Calculated properties

1. NaMoO2(AsO4) (Pca21): r2SCAN shifted to the HSE06 gap direct-transition absorption onset at α = 1 × 10⁴ cm⁻¹ 4.40 eV, computed absorption edge offset above Eg 0.18 eV, direct-transition absorption onset at α = 10 × 10⁴ cm⁻¹ 4.82 eV, direct-transition absorption coefficient α(589 nm) 0.00 per μm, ideal solar cell efficiency for a 0.5 μm thick absorber with direct absorption only 0.0 %
2. Pb2(C2O4)Br2 (C2/m): r2SCAN+rVV10 shifted to the HSE06 gap direct-transition absorption onset at α = 1 × 10⁴ cm⁻¹ 3.95 eV, computed absorption edge offset above Eg 0.14 eV, direct-transition absorption onset at α = 10 × 10⁴ cm⁻¹ 4.15 eV, direct-transition absorption coefficient α(589 nm) 0.00 per μm, ideal solar cell efficiency for a 0.5 μm thick absorber with direct absorption only 0.0 %
3. NaLi3(NH2)4 (I-4): r2SCAN shifted to the HSE06 gap direct-transition absorption onset at α = 1 × 10⁴ cm⁻¹ 4.35 eV, computed absorption edge offset above Eg 0.18 eV, direct-transition absorption onset at α = 10 × 10⁴ cm⁻¹ 5.42 eV, direct-transition absorption coefficient α(589 nm) 0.00 per μm, ideal solar cell efficiency for a 0.5 μm thick absorber with direct absorption only 0.0 %
4. C9H12Cl2N4 (P-1): r2SCAN+rVV10 shifted to the HSE06 gap direct-transition absorption onset at α = 1 × 10⁴ cm⁻¹ 4.78 eV, computed absorption edge offset above Eg 0.13 eV, direct-transition absorption onset at α = 10 × 10⁴ cm⁻¹ 5.25 eV, direct-transition absorption coefficient α(589 nm) 0.00 per μm, ideal solar cell efficiency for a 0.5 μm thick absorber with direct absorption only 0.0 %
5. KPu2Cl7 (Cmmm): r2SCAN+rVV10 shifted to the HSE06 gap direct-transition absorption onset at α = 1 × 10⁴ cm⁻¹ 3.63 eV, computed absorption edge offset above Eg 0.15 eV, direct-transition absorption onset at α = 10 × 10⁴ cm⁻¹ 5.62 eV, direct-transition absorption coefficient α(589 nm) 0.00 per μm, ideal solar cell efficiency for a 0.5 μm thick absorber with direct absorption only 0.6 %
6. C4H7N9 (P21/c): r2SCAN+rVV10 shifted to the HSE06 gap direct-transition absorption onset at α = 1 × 10⁴ cm⁻¹ 4.65 eV, computed absorption edge offset above Eg 0.00 eV, direct-transition absorption onset at α = 10 × 10⁴ cm⁻¹ 4.69 eV, direct-transition absorption coefficient α(589 nm) 0.00 per μm, ideal solar cell efficiency for a 0.5 μm thick absorber with direct absorption only 0.0 %
7. C16H10CdN6S2 (P-1): r2SCAN+rVV10 shifted to the HSE06 gap direct-transition absorption onset at α = 1 × 10⁴ cm⁻¹ 3.36 eV, computed absorption edge offset above Eg 0.12 eV, direct-transition absorption onset at α = 10 × 10⁴ cm⁻¹ 3.55 eV, direct-transition absorption coefficient α(589 nm) 0.00 per μm, ideal solar cell efficiency for a 0.5 μm thick absorber with direct absorption only 1.8 %
8. C11H16O2S5 (P21): r2SCAN+rVV10 shifted to the HSE06 gap direct-transition absorption onset at α = 1 × 10⁴ cm⁻¹ 3.22 eV, computed absorption edge offset above Eg 0.01 eV, direct-transition absorption onset at α = 10 × 10⁴ cm⁻¹ 3.26 eV, direct-transition absorption coefficient α(589 nm) 0.00 per μm, ideal solar cell efficiency for a 0.5 μm thick absorber with direct absorption only 2.7 %
9. Pu2Ti2O7 (C2/m): r2SCAN shifted to the HSE06 gap direct-transition absorption onset at α = 1 × 10⁴ cm⁻¹ 3.15 eV, computed absorption edge offset above Eg 0.11 eV, direct-transition absorption onset at α = 10 × 10⁴ cm⁻¹ 3.45 eV, direct-transition absorption coefficient α(589 nm) 0.00 per μm, ideal solar cell efficiency for a 0.5 μm thick absorber with direct absorption only 3.2 %
10. C7H4CoO2S (C2/c): r2SCAN+rVV10 shifted to the HSE06 gap direct-transition absorption onset at α = 1 × 10⁴ cm⁻¹ 3.12 eV, computed absorption edge offset above Eg 0.01 eV, direct-transition absorption onset at α = 10 × 10⁴ cm⁻¹ 3.31 eV, direct-transition absorption coefficient α(589 nm) 0.00 per μm, ideal solar cell efficiency for a 0.5 μm thick absorber with direct absorption only 3.2 %
11. NiCoF4 (Cmmm): r2SCAN+U shifted to the HSE06 gap direct-transition absorption onset at α = 1 × 10⁴ cm⁻¹ 6.00 eV, computed absorption edge offset above Eg 1.15 eV, direct-transition absorption onset at α = 10 × 10⁴ cm⁻¹ 6.14 eV, direct-transition absorption coefficient α(589 nm) 0.00 per μm, ideal solar cell efficiency for a 0.5 μm thick absorber with direct absorption only 0.0 %
12. triclinic FeVO4: r2SCAN+U shifted to the HSE06 gap direct-transition absorption onset at α = 1 × 10⁴ cm⁻¹ 3.61 eV, computed absorption edge offset above Eg 0.03 eV, direct-transition absorption onset at α = 10 × 10⁴ cm⁻¹ 3.83 eV, direct-transition absorption coefficient α(589 nm) 0.00 per μm, ideal solar cell efficiency for a 0.5 μm thick absorber with direct absorption only 0.8 %
13. K4TlBr5 (Immm): r2SCAN+rVV10 shifted to the HSE06 gap direct-transition absorption onset at α = 1 × 10⁴ cm⁻¹ 4.47 eV, computed absorption edge offset above Eg 0.04 eV, direct-transition absorption onset at α = 10 × 10⁴ cm⁻¹ 4.50 eV, direct-transition absorption coefficient α(589 nm) 0.00 per μm, ideal solar cell efficiency for a 0.5 μm thick absorber with direct absorption only 0.0 %
14. CeInGa2I6 (R3): r2SCAN+U shifted to the HSE06 gap direct-transition absorption onset at α = 1 × 10⁴ cm⁻¹ 3.32 eV, computed absorption edge offset above Eg 0.61 eV, direct-transition absorption onset at α = 10 × 10⁴ cm⁻¹ 4.24 eV, direct-transition absorption coefficient α(589 nm) 0.00 per μm, ideal solar cell efficiency for a 0.5 μm thick absorber with direct absorption only 2.5 %
15. CsLiPdF6 (P312): r2SCAN shifted to the HSE06 gap direct-transition absorption onset at α = 1 × 10⁴ cm⁻¹ 4.61 eV, computed absorption edge offset above Eg 0.06 eV, direct-transition absorption onset at α = 10 × 10⁴ cm⁻¹ 4.74 eV, direct-transition absorption coefficient α(589 nm) 0.00 per μm, ideal solar cell efficiency for a 0.5 μm thick absorber with direct absorption only 0.0 %
16. Tl3MnCl5 (I4/mcm): r2SCAN+U+rVV10 shifted to the HSE06 gap direct-transition absorption onset at α = 1 × 10⁴ cm⁻¹ 3.93 eV, computed absorption edge offset above Eg 0.02 eV, direct-transition absorption onset at α = 10 × 10⁴ cm⁻¹ 4.63 eV, direct-transition absorption coefficient α(589 nm) 0.00 per μm, ideal solar cell efficiency for a 0.5 μm thick absorber with direct absorption only 0.1 %
17. Bi2MgHfO6 (R3): r2SCAN shifted to the HSE06 gap direct-transition absorption onset at α = 1 × 10⁴ cm⁻¹ 4.34 eV, computed absorption edge offset above Eg 0.07 eV, direct-transition absorption onset at α = 10 × 10⁴ cm⁻¹ 4.44 eV, direct-transition absorption coefficient α(589 nm) 0.00 per μm, ideal solar cell efficiency for a 0.5 μm thick absorber with direct absorption only 0.0 %
18. Na2CaUCl8 (P2/m): r2SCAN+U shifted to the HSE06 gap direct-transition absorption onset at α = 1 × 10⁴ cm⁻¹ 3.82 eV, computed absorption edge offset above Eg 0.59 eV, direct-transition absorption onset at α = 10 × 10⁴ cm⁻¹ 5.27 eV, direct-transition absorption coefficient α(589 nm) 0.00 per μm, ideal solar cell efficiency for a 0.5 μm thick absorber with direct absorption only 0.4 %
19. NaBeGaCl4 (P21/m): r2SCAN shifted to the HSE06 gap direct-transition absorption onset at α = 1 × 10⁴ cm⁻¹ 5.40 eV, computed absorption edge offset above Eg 0.26 eV, direct-transition absorption onset at α = 10 × 10⁴ cm⁻¹ 5.49 eV, direct-transition absorption coefficient α(589 nm) 0.00 per μm, ideal solar cell efficiency for a 0.5 μm thick absorber with direct absorption only 0.0 %
20. TaO2F (Cc): r2SCAN shifted to the HSE06 gap direct-transition absorption onset at α = 1 × 10⁴ cm⁻¹ 4.47 eV, computed absorption edge offset above Eg 0.15 eV, direct-transition absorption onset at α = 10 × 10⁴ cm⁻¹ 4.95 eV, direct-transition absorption coefficient α(589 nm) 0.00 per μm, ideal solar cell efficiency for a 0.5 μm thick absorber with direct absorption only 0.0 %
21. Nd(ClO4)3 (P63/m): r2SCAN shifted to the HSE06 gap (remark: 4f levels left out) direct-transition absorption onset at α = 1 × 10⁴ cm⁻¹ 7.26 eV, computed absorption edge offset above Eg 0.25 eV, direct-transition absorption onset at α = 10 × 10⁴ cm⁻¹ 7.72 eV, direct-transition absorption coefficient α(589 nm) 0.00 per μm, ideal solar cell efficiency for a 0.5 μm thick absorber with direct absorption only 0.0 %
22. KNpF4 (Cmmm): r2SCAN shifted to the HSE06 gap direct-transition absorption onset at α = 1 × 10⁴ cm⁻¹ 4.31 eV, computed absorption edge offset above Eg 0.79 eV, direct-transition absorption onset at α = 10 × 10⁴ cm⁻¹ 5.23 eV, direct-transition absorption coefficient α(589 nm) 0.00 per μm, ideal solar cell efficiency for a 0.5 μm thick absorber with direct absorption only 0.1 %
23. K3Pm2DySe6 (C2/m): r2SCAN+rVV10 shifted to the HSE06 gap (remark: 4f levels left out) direct-transition absorption onset at α = 1 × 10⁴ cm⁻¹ 3.34 eV, computed absorption edge offset above Eg 0.68 eV, direct-transition absorption onset at α = 10 × 10⁴ cm⁻¹ 3.46 eV, direct-transition absorption coefficient α(589 nm) 0.00 per μm, ideal solar cell efficiency for a 0.5 μm thick absorber with direct absorption only 1.6 %
24. CsAg2BrCl2 (P21/m): r2SCAN+rVV10 shifted to the HSE06 gap direct-transition absorption onset at α = 1 × 10⁴ cm⁻¹ 3.39 eV, computed absorption edge offset above Eg 0.09 eV, direct-transition absorption onset at α = 10 × 10⁴ cm⁻¹ 4.23 eV, direct-transition absorption coefficient α(589 nm) 0.00 per μm, ideal solar cell efficiency for a 0.5 μm thick absorber with direct absorption only 1.8 %